Crystal, Space group, Theory, Result
TiV2PdN, P4/mmm, DFT-r2SCAN, states at the Fermi level 0.39 per eV per atom
Fe3Rh2Ir3, Pmmm, DFT-r2SCAN, log moment slope with log volume 0.77; hydrostatic bulk modulus 254 GPa
Ba2Pd6AuGe, C2/m, DFT-r2SCAN, plasma frequency 3.20 eV; rms Fermi velocity 5.28 ×10⁵ m/s; resistivity times mean free path 26.1 ×10⁻¹⁶ Ω m²; lowest plasma frequency 2.70 eV; highest plasma frequency 3.70 eV; resistivity times mean free path along best axis 19.4 ×10⁻¹⁶ Ω m²
Sr6Pd2PtN, P21/c, DFT-r2SCAN, resistivity times mean free path along worst axis 42.9 ×10⁻¹⁶ Ω m²
AmSiBO5, P31, DFT-r2SCAN, cohesive energy 6.46 eV/atom; density 6.77 g/cm³; formation energy with spin-orbit coupling -3.054 eV/atom
Ca3RhGa3, C2/m, DFT-r2SCAN, colour CIELAB (L*) 79; colour CIELAB (a*) -1; colour CIELAB (b*) 3; colour CIELAB (C*) 3
CrFeNi2, P4/mmm, DFT-r2SCAN, bulk modulus 176 GPa
Zr2Ni3, Fdd2, DFT-r2SCAN, reflectance (450 nm) 55 %; reflectance (550 nm) 59 %; reflectance (633 nm) 59 %; reflectance (650 nm) 59 %